Calculated properties

Task: estimate the r2SCAN meta-GGA result for Ba12IrAg6 in R-3, No. 148.
Answer: Drude plasma energy ħΩ_p 1.43 eV, rms Fermi velocity ⟨v_F²⟩^(1/2) 2.31 ×10⁵ m/s, resistivity–mean free path product (ρλ) 59.8 ×10⁻¹⁶ Ω m², lowest free-carrier plasma energy 1.31 eV, max. plasma freq. 1.64 eV and figure of merit ρλ along the optimal transport axis 47.4 ×10⁻¹⁶ Ω m²

Q: What does GW (G0W0@r2SCAN) give for Bi2(SO4)(TeO3)2 in C2/c?
A: The theoretical minimum direct energy gap is 5.64 eV, the VBM quasiparticle weight Z is 0.77, the CBM quasiparticle weight Z is 0.82, the theoretical band gap in the presence of spin-orbit coupling is 5.17 eV and the theoretical minimum direct band gap with spin-orbit coupling is 5.20 eV.

Task: estimate the r2SCAN+rVV10 result for TlPbSnBr5 in C2/c, No. 15.
Answer: ΔE_hull 86 meV atom⁻¹, crystal binding energy relative to isolated atoms 2.92 eV/atom, density 5.23 g/cm3 and spin-orbit-corrected formation energy per atom -0.821 eV/atom

Task: estimate the r2SCAN shifted to the HSE06 gap result for CsBC3BrF9 in P213.
Answer: n(0) 1.48, high-frequency relative permittivity 2.20, index of refraction n for 589 nm light 1.49, ν_d 72, threshold energy for direct absorption of 1 per micrometer 7.65 eV and theoretical energy difference ΔE (absorption onset minus band gap) 0.02 eV

Task: estimate the r2SCAN shifted to the HSE06 gap result for BaPr2Ti3O10 in Cmcm.
Answer: n(0) 2.15, high-frequency relative permittivity 4.63, index of refraction n for 589 nm light 2.21, birefringence Δn at long wavelengths 0.032, double refraction for 589 nm light 0.030 and ν_d 26

Task: estimate the r2SCAN+rVV10 result for C15H10F6S2 in P-1, No. 2.
Answer: F 2p PDOS per atom integrated over occupied states 5.2 and VBM-referenced center of mass of the occupied F 2p partial DOS -6.36 eV

Q: What does HSE06 hybrid DFT give for K3CdBr5 in I4/mcm?
A: The theoretical minimum direct energy gap is 4.06 eV and the theoretical band gap in the presence of spin-orbit coupling is 3.92 eV.

Q: What does r2SCAN meta-GGA give for Ca2Cu5Zn5 in Pmmm, No. 47?
A: The unscreened plasma energy of the conduction electrons is 6.64 eV, the smallest principal value of unscreened ħω_p is 5.63 eV, the lowest plasmon energy ħω_pl is 11.57 eV, the LSPR quality factor −ε′/ε″ (λ = 633 nm) is 2.3, the solar absorptance at zero transmittance is 22 % and the visible light transmission (VLT) through a 10 nm film is 47 %.

Q: What does r2SCAN meta-GGA give for Y2Pt4Al3 in Cmce?
A: The R(450 nm) is 44 %, the R(550 nm) is 51 %, the R(633 nm) is 54 % and the R(650 nm) is 54 %.

Q: What does r2SCAN meta-GGA give for Ca2Co5Si4 in Fmmm, No. 69?
A: The shear modulus G is 73.7 GPa, the Young's modulus of elasticity is 183 GPa, the Poisson's ratio ν is 0.24, the density is 4.99 g/cm3, the bulk modulus B is 117 GPa and the A^U is 0.41.

Q: What does r2SCAN meta-GGA give for Y3ZrIr4 in P4/mmm, No. 123?
A: The stiffness coefficient c11 is 197 GPa, the stiffness coefficient c12 is 119 GPa, the stiffness coefficient c13 is 127 GPa, the stiffness coefficient c33 is 222 GPa, the stiffness coefficient c44 is 57.9 GPa and the stiffness coefficient c66 is 54.9 GPa.

Q: What does r2SCAN meta-GGA give for Y4MgS7 in Cm, No. 8?
A: The stiffness coefficient c11 is 126 GPa, the stiffness coefficient c12 is 42.5 GPa, the stiffness coefficient c13 is 55.8 GPa, the stiffness coefficient c22 is 162 GPa, the stiffness coefficient c23 is 45.0 GPa and the stiffness coefficient c33 is 122 GPa.

Task: estimate the r2SCAN meta-GGA result for LaHfAuAs3 in P2_1/m, No. 11.
Answer: total DOS at the Fermi energy calculated with SOC 0.33 per eV per atom

Q: What does r2SCAN+rVV10 give for SiSCl in P-1?
A: The V_zz(Cl) is 19.1 ×10²¹ V/m², the η of the EFG at Cl is 0.05, the modulus of the chlorine nuclear quadrupole coupling e²Qq/h is 37.7 MHz and the frequency of the uppermost Cl NQR line is 18.9 MHz.

Q: What does HSE06 hybrid DFT give for KPu2Cl6 in P-31m, No. 162?
A: The theoretical minimum direct energy gap is 0.26 eV.

Q: What does r2SCAN meta-GGA give for Ag2ScTi2S6 in P-31m, No. 162?
A: The formation enthalpy is -1.3 eV/atom.